First-principles data

orthorhombic Cs$_{2}$Te$_{2}$ (No. 55) | r2SCAN+rVV10 | Te–Te nearest-neighbor distance: 2.80 Å | Cs–Cs nearest-neighbor distance: 3.76 Å
Li2AgInCl6 (R3) | r2SCAN shifted to the HSE06 gap | refractive index perpendicular to the c axis at 589 nm: 1.87 | index of refraction along c at a wavelength of 589 nm: 1.86
orthorhombic BaSrGe$_{3}$ (No. 65) | r2SCAN | wavelength of the reflectance dip: 480 nm | minimum reflectance of the dip: 34 %
Ni5Cu2Zn2 (C2/m) | r2SCAN | slope of ln(magnetic moment) vs. ln(volume): 5.79 | inverse volume compressibility: 181 GPa
Mg3Ni3PdO8 (R-3m) | r2SCAN+U | minimum palladium–oxygen bond distance d$_{min}$: 2.00 Å | minimum magnesium–oxygen bond distance d$_{min}$: 2.09 Å | minimum nickel–oxygen bond distance d$_{min}$: 2.11 Å
YMn2Ge2 (I4/mmm) | r2SCAN | average Bader volume of Y: 16.2 Å3 | average Bader volume of Mn: 14.2 Å3 | average Bader volume of Ge: 23.0 Å3
rhombohedral Zn (No. 166) | r2SCAN | formation enthalpy: 0.01 eV/atom
hexagonal Zr$_{4}$AuGeC$_{2}$ (No. 187) | r2SCAN | minimum zirconium–carbon bond distance d$_{min}$: 2.31 Å | minimum zirconium–germanium bond distance d$_{min}$: 2.89 Å | minimum zirconium–gold bond distance d$_{min}$: 2.95 Å